First-principles data

[DFT-LDA] Mo2NbSSe5 (Cm) (remark: doubtful: it includes the strain energy of another functional's geometry): formation enthalpy = -0.87 eV atom⁻¹
[DFT (PBEsol)] Cu12AlTi3 (Fmm2): formation enthalpy = -0.13 eV atom⁻¹
[MACE-MPA-0+D3(BJ) (machine-learned potential)] ordered Cd0.5Zn0.125Hg0.375Se0.5Te0.5 (Cm): formation enthalpy = -0.31 eV atom⁻¹
[DFT-LDA] AlB2N3 (P63/mcm), sheet, 1 layer (remark: doubtful: it includes the strain energy of another functional's geometry): formation enthalpy = -1.28 eV atom⁻¹